{"formula": "TaNbCu2Al2", "sg": "Amm2", "case": "neutral Nb-on-Al antisite defect (Nb(Al)) (next to 2 Al, 4 Cu, 3 Nb and 3 Ta), 36-atom cell", "xc": "HSE", "remark": "doubtful: the average over energy may be far from the value at the Fermi level itself, and can even change the other way", "near-Fermi-level density of states (DOS, window half-width ≈ 0.4 eV) [states/eV per atom]": 0.456}